At the B3LYP-D4/C-PCM level, the second saddle point on the pathway for aqueous-phase Si–N cleavage by H₃PO₄ in a Si(NH₂)₃–NH₂ cluster representing silicon nitride (no further explicit waters, etchant at 1 mol/L, associative path; at this point: Si-N breaks) shows a distance between the central Si and the leaving N of 3.112 Å and an imaginary frequency magnitude of 105 cm^-1.

According to harmonic transition-state theory on r2SCAN+rVV10//rev-vdW-DF2, the decomposition of chemisorbed or physisorbed CH₂CH₂NH₂ to surface-bound CHCH₂NH₂ and H on Co/Si-terminated CoSi₂(110) (remark: the same calculation in rev-vdW-DF2 missed its lab check on barriers) has a log10 of the forward rate constant in s⁻¹ at 200 °C of 5.4, a log10 of the forward rate constant in s⁻¹ at 300 °C of 6.7, a log10 of the forward rate constant in s⁻¹ at 400 °C of 7.7 and a lg(k_rev/s⁻¹) at 300 °C, site-normalised, unit coverages of 6.5.

According to r2SCAN on r2SCAN+rVV10 geometries, a surface Mo atom (bonded to 10 Mo, and to O of the adsorbate; 0.1 Å above the adsorbate-free surface's top heavy atom) beside intact adsorbed COS on bare Mo(110) slab (adsorption density 0.89 nm⁻²) (remark: partly dissociated, with a bond stretched by over 18%; at best metastable, as a reacted form is lower) has a Mo Bader charge (ground state) of 0.30 e and a final-state Bader charge of Mo, including the core-hole charge of -0.13 e.

At the DFT-r2SCAN level, Mg migration by the interstitial mechanism in HfN (Fm-3m) shows a magnesium Bader net charge in the minimum-energy state of 1.60 e, a local magnetic moment on Mg in the most stable configuration of 0 μ_B, a relaxation volume in the lowest-energy state of 17.6 Å3, a minimum Mg-N distance in the ground state of 1.95 Å and a minimum Mg-Hf distance in the ground state of 2.36 Å.

At the DFT-r2SCAN level, an O atom (bonded to 1 In and 2 Ga; 2.91 Å from the defect) at an O vacancy (charge 0; the missing O was bonded to 2 In and 1 Ga; nearest metals Ga at 1.4 Å, In at 2.1 Å, In at 2.5 Å, Ga at 2.9 Å and Ga at 3.3 Å) in amorphous In-Ga oxide (In:Ga = 1:2) (remark: not checked against measurements; a learned potential made the glass; with the core hole its sign may differ) shows an initial-state oxygen 1s core-electron binding energy minus its mean value in the film without defects of 0.10 eV and an initial-state chemical shift of the O 1s XPS binding energy from the same atom's defect-free value of 0.43 eV.

At the DFT-r2SCAN level, missing O atom near the interface of amorphous Hf₀.₅Zr₀.₅O₂ with amorphous SiO₂ (2.7 Å into the amorphous Hf0.5Zr0.5O2 from interface 1, total charge +1, reaction: H in the O vacancy → the vacancy + H on a nearby anion) (remark: one path at one site in one model; not checked against measurements) shows an activation barrier in the forward direction of 3.10 eV, an activation energy for the reverse reaction, Ea,r of 0.29 eV and an EFS − EIS of 2.81 eV.

At the HSE06 on r2SCAN+rVV10 geometries level, layered hexagonal (held flat) AlN with Mg on 16.7% of the cation sites and Zr on 16.7% of the cation sites (clamped to the wurtzite phase's (0001) plane at +2% biaxial strain, one quasi-random Al32Mg8Zr8N48 cell) (remark: not checked against measurements) shows an E_VBM − E_VBM(wurtzite film), aligned at the anions of 0.67 eV and a conduction-band minimum (CBM) position vs. that of the WZ film, with energies lined up at the anions of -0.58 eV.

According to RPBE ΔSCF on r2SCAN+rVV10 geometries, a C atom (bonded to 2 H, N and C; one of 6 alike) of intact adsorbed Ta(NtBu)(NEt2)3 on bare TiSi₂ (001) substrate (C54 phase) (adsorption density 0.64 nm⁻²) (remark: its lab check passed, but had no case like this; the thin slab distorts; the surface is metastable, as it has a lower form; partly dissociated, with a bond stretched by over 18%; at best metastable, as a reacted form is lower; a bond of the surface opens) has a C 1s binding energy (referenced to the Fermi level, calibrated to one measured line) of 285.57 eV.

According to DFT-HSE06, the (C_{Si} + O_{C}) complex in 3C-silicon carbide (3C polytype, charge +1, spin 1/2, about C3v symmetry, nucleus: C with 4 Si at 1.88 to 1.89 Å, 4.4 Å from the atom with the most spin, mean of 3 alike) has a ¹³C hyperfine tensor eigenvalue with the smallest absolute value of 22.8 MHz, an A(¹³C) principal value (second largest in magnitude) of 22.8 MHz, a ¹³C hyperfine tensor eigenvalue with the largest absolute value of 25.9 MHz and a core contribution to A_iso(¹³C) of -0.51 MHz.

At the DFT-PBEsol level, Cl on Se's site next to Cl on Se's site in 2H-WSe2 (P63/mmc) (2H polytype, at the measured lattice, charge -1, C2v but nearly D3h symmetry) shows a mean Cl–W bond length over 3 bonds for the other of the two Cl atoms in the defect of 2.521 Å and a mean Cl–W distance (one Cl of the defect pair to 3 W neighbours) of 2.520 Å.

According to ωB97M-V/C-PCM//B3LYP-D4, the aqueous cleavage of the Si-O bond of Si(OSiH3)2F-OSiH3 (a cluster model of SiO2) by HO2⁻ (keeping its O-O bond) (3 further explicit waters, etchant at 1 mol/L, associative path) (remark: this method missed its lab check; another of the molecules may react from a side branch more easily) has a Gibbs free energy of activation ΔG‡ at 25 °C for the greatest climb from the reactants or any previously reached minimum of 65.2 kJ mol⁻¹ and a common logarithm of the transition-state theory (TST) rate per bond per second in 1 molar etchant at 25 °C of 1.4.

At the r2SCAN+rVV10 level, a 6-atom Zn cluster on bare TiN(100) (unreacted with the surface) (remark: this method missed its lab check; a larger cell may hold a lower, longer shape) shows a heaped or upright form energy, taken relative to the flat-lying form of 0.38 eV.

According to r2SCAN on HSE06 geometries, Be on B's site next to interstitial H in BN (F-43m) (charge -1, spin 1/2, about C3v symmetry, nucleus: N with 4 B at 1.55 to 1.59 Å, 1.89 Å from the atom with the most spin, mean of 3 alike) (remark: this charge is never the stable one) has a quadrupolar coupling constant CQ for nitrogen-14 of 0.11 MHz and a spin density integrated over the atom's Voronoi cell of 0.039 electrons.

According to r2SCAN+rVV10, Mg_6 on bare Ge(100)-p(2×2) featuring buckled surface dimers, no passivation (minimum-energy surface-parallel geometry) (remark: an atom lies within the surface; the flat form isn't level) has a minimum Mg–Mg distance within the cluster of 2.94 Å, a nearest-neighbour distance to surface Ge of 2.65 Å, a sum of the Hirshfeld spin moments of the cluster atoms of 0.0 μ_B and an E_adh (vs. isolated cluster at its as-adsorbed geometry, positive if bound) of 10.04 eV.

At the harmonic transition-state theory on optB88-vdW//rev-vdW-DF2 level, the reaction Ru(C6H6)(chd)* → Ru(cyclo[CH2CHCHCHCHCH])(C6H6)* + H* on Ru(10-15) precovered with 5.9 O per nm² (1.69 nm² cell, chd: 1,3-cyclohexadiene) (remark: the same calculation in rev-vdW-DF2 missed its lab check on clean surfaces' barriers; the barrier may be far too high, as the path may not begin at the reactant's lowest pose; the layer rearranges into a higher form than its reference, and a lower one may exist; the search may have missed a lower arrangement of the layer; the barrier may be too low, as DFT didn't follow the whole path; may be too fast, as any rise to the separated fragments isn't counted) shows a log10 of the reactive sticking coefficient at 300 °C, neglecting site blocking by the layer of 0.0.

At the ωB97M-V/C-PCM//B3LYP-D4 level, the oxidation of the Ge–Si bond in SiGe (modeled by the cluster GeH(SiH₃)(OH)-SiH₃) by H₂O₂ combined with HF in aqueous solution (1 mol dm⁻³ preassociated etchant, 3 further water molecules treated explicitly, oxidation in more than one elementary step) (remark: this method missed its lab check) shows a Gibbs energy change ΔG for forming the prereaction complex from the separated reactants at 25 °C of 26.2 kJ mol⁻¹, a ΔG(separated reactants → TS1) for Si-F formation with 2 H transfers at 25 °C of 69.0 kJ mol⁻¹, a ΔG (separated reactants → intermediate, bond uncleaved, T = 25 °C) of 20.5 kJ mol⁻¹, a Gibbs energy of the second transition state relative to the separated reactants (Ge-O forms, Si-O forms, Ge-Si breaks, O-O breaks and 2 H transfers, 25 °C) of 71.3 kJ/mol and a free energy of the product complex with respect to the isolated reactants at 25 °C of -440.4 kJ mol⁻¹.